Calculated properties

formula, system, functional, remark, result
Ir(111) with one fcc-bound O atom per four top-layer Ir atoms (2×2 periodicity), "Si atom (in ClSi; bonded to Cl, and to O and 2 Ir of the surface) of reacted SiH3Cl (split into ClSi (on Ir and O), 2 × H (on Ir) and OH (with O from the slab, with no bond to the surface)), coverage 0.98 per nm²", r²SCAN ΔSCF on r²SCAN+rVV10 geometries, "its lab check passed, but had no case like this; other products may be lower", "Si 2p3/2 binding energy (referenced to the Fermi level, calibrated to one measured line) 100.97 eV"
clean NiSi(010) slab (Miller indices referred to the Pnma cell with b shortest), "Si atom (in Cl3Si; bonded to 3 Cl, and to Si of the surface) of reacted SiCl4 (split into Cl3Si (on Ni and Si) and Cl (on Si)), coverage 0.89 per nm²", r²SCAN ΔSCF on r²SCAN+rVV10 geometries, "its lab check passed, but had no case like this; the thin slab distorts; the surface is metastable, as it has a lower form; other products may be lower", "Si 2p3/2 binding energy (referenced to the Fermi level, calibrated to one measured line) 101.98 eV; ΔEB(Si 2p3/2) relative to the substrate line 2.42 eV; initial-state contribution to the substrate-referenced silicon 2p3/2 binding-energy shift 1.59 eV; core-hole screening contribution to the Si 2p3/2 BE shift relative to the substrate signal 0.83 eV"
"dehydrated amorphous SiO2 with strained, exposed Si sites and 1.4 free OH/nm²", "surface Si atom (bonded to 3 O, and to C of the adsorbate; 1.3 Å below the adsorbate-free surface's top heavy atom) beside reacted hexafluorobutadiene (inserted into a surface Si-O bond), coverage 0.69 per nm²", r²SCAN ΔSCF on r²SCAN+rVV10 geometries, "its lab check passed, but had no case like this; one small patch, and a learned potential made the glass; the surface is metastable, as it has a lower form; other products may be lower", "Si 2p3/2 core-level binding energy (CLBE, from the surface's pre-adsorption vacuum level, aligned to one measured peak) 108.64 eV; ΔEB(Si 2p3/2) relative to the substrate line -0.17 eV; initial-state contribution to the substrate-referenced silicon 2p3/2 binding-energy shift 0.07 eV; core-hole screening contribution to the Si 2p3/2 BE shift relative to the substrate signal -0.24 eV"
non-crystalline Si3N4 functionalized with NH2 at 4.3 groups/nm² and NH at 4.3 groups/nm², "surface Si atom (bonded to 4 N; 3.6 Å below the adsorbate-free surface's top heavy atom) beside intact adsorbed Sn(NMe2)4, coverage 0.86 per nm²", PBEsol ΔSCF on r²SCAN+rVV10 geometries, "its lab check passed, but had no case like this; one small patch, and a learned potential made the glass; the surface is metastable, as it has a lower form; partly dissociated, with a bond stretched by over 18%; a bond of the surface opens", "Si 2p3/2 core-level binding energy (CLBE, from the surface's pre-adsorption vacuum level, aligned to one measured peak) 105.12 eV; ΔEB(Si 2p3/2) relative to the substrate line 0.01 eV"